When Sc4BiSb3 in I4/mmm is calculated with r²SCAN+rVV10, the ΔE_f is -1.06 eV atom⁻¹.
We ran DFT (r2SCAN) on Zr3Ir2PdIn2Al in Amm2, No. 38 and found that its C11 is 157 GPa, its C12 is 117 GPa, its C13 is 131 GPa, its C22 is 249 GPa, its C23 is 105 GPa and its C33 is 252 GPa.
When C20H18N4O15P2V4 in P-1, No. 2 is calculated with r²SCAN+rVV10 shifted to the HSE06 gap, the index of refraction at 589 nm along a principal axis tilted 38° from b is 1.80, the principal refractive index at 589 nm (axis inclined 33° to c) is 1.95 and the principal refractive index at 589 nm (48° from a) is 2.04.
We ran DFT (r2SCAN) on Sc6RuPt5 in Cmmm, No. 65 and found that its Drude plasma energy ħΩ_p is 5.88 eV, its r.m.s. Fermi speed is 6.60 ×10⁵ m/s, its ρ_0 × λ is 9.88 ×10⁻¹⁶ Ω m², its smallest principal plasma frequency is 5.22 eV, its highest plasma frequency ω_p in any direction is 6.22 eV and its best-axis ρλ is 8.94 ×10⁻¹⁶ Ω m².
When Sr2Ca3Au4 in P21/c is calculated with DFT (r2SCAN), the cell volume per atom is 27.9 Å³/atom.
We ran r²SCAN+rVV10 on C9H17B9FeO2 in P-1, No. 2 and found that its V_zz at the Fe nucleus is 9.59 ×10²¹ V/m² and its electric field gradient asymmetry η at the iron nucleus is 0.34.
When MnCrO4 in P2/c, No. 13 is calculated with r²SCAN+U, the V_zz at the Mn nucleus is 0.88 ×10²¹ V/m², the electric field gradient asymmetry η at the manganese nucleus is 0.77, the Mn NQCC (absolute value) is 7.04 MHz, the highest NQR transition frequency for Mn is 1.93 MHz, the V_zz at the Cr nucleus is -5.84 ×10²¹ V/m² and the electric field gradient asymmetry η at the chromium nucleus is 0.37.
When Fe3Co in Cmme, No. 67 is calculated with DFT (r2SCAN), the V_zz at the Co nucleus is -1.25 ×10²¹ V/m², the electric field gradient asymmetry η at the cobalt nucleus is 0.23, the Co NQCC (absolute value) is 12.7 MHz and the highest NQR transition frequency for Co is 2.70 MHz.